CoPt4Ni3 in I4/mmm
functional: PET-OMat-S (machine-learned potential)
volume per atom: 13.4 Å³ per atom

Sn2HgSeTe2 in I4/mmm
functional: SevenNet-l3i5 (machine-learned potential)
softest optical mode frequency at q = 0 (negative if unstable): -33.37 cm^-1